| Formula | Method | Remark | Result |
|---|---|---|---|
| a-Si0.53Al0.25Ti0.22O1.875 | r2SCAN with HSE06's shift | a learned potential made the glass | calculated Tauc band gap 4.51 eV; refractive index at a wavelength of 633 nm 1.693 |
| amorphous Ta82Zr10Si8 oxide | r2SCAN with HSE06's shift | a learned potential made the glass | calculated Tauc band gap 4.79 eV; refractive index at a wavelength of 633 nm 2.046 |
| amorphous Hf66Si34 oxide | r2SCAN with HSE06's shift | a learned potential made the glass | calculated Tauc band gap 5.78 eV; refractive index at a wavelength of 633 nm 1.885 |
| amorphous Si79Sr16Mg5 oxynitride with 54% N | r2SCAN with HSE06's shift | a learned potential made the glass | calculated Tauc band gap 4.87 eV; refractive index at a wavelength of 633 nm 1.805 |
| a-Si0.16As0.29Sb0.12Te0.43 | r2SCAN with HSE06's shift | a learned potential made the glass; this method failed a lab check: Tauc gap, between like materials | calculated Tauc band gap 0.884 eV |
| a-Hf0.35Al0.3Ta0.22Zr0.13O1.96 | r2SCAN with HSE06's shift | a learned potential made the glass | calculated Tauc band gap 4.95 eV; refractive index at a wavelength of 633 nm 2.020 |
| amorphous Al86Mg14 oxide | r2SCAN with HSE06's shift | a learned potential made the glass | calculated Tauc band gap 5.34 eV; refractive index at a wavelength of 633 nm 1.672 |
| a-LaHfOxNy (La:Hf = 65:35, O:N = 78:22) | r2SCAN with HSE06's shift | a learned potential made the glass | calculated Tauc band gap 3.45 eV; refractive index at a wavelength of 633 nm 2.242 |
| a-LaHfScOxNy (La:Hf:Sc = 60:23:17, O:N = 66:34) | r2SCAN with HSE06's shift | a learned potential made the glass | calculated Tauc band gap 3.32 eV; refractive index at a wavelength of 633 nm 2.332 |
| a-Hf0.52Zr0.31Y0.17O1.915 | r2SCAN with HSE06's shift | a learned potential made the glass | calculated Tauc band gap 5.25 eV; refractive index at a wavelength of 633 nm 2.118 |
| a-Sn0.58Si0.25In0.11Ga0.06O1.915 | r2SCAN with HSE06's shift | a learned potential made the glass | calculated Tauc band gap 2.82 eV; refractive index at a wavelength of 633 nm 1.908 |
| amorphous Y73Ti27 oxide | r2SCAN with HSE06's shift | a learned potential made the glass | calculated Tauc band gap 4.53 eV; refractive index at a wavelength of 633 nm 2.107 |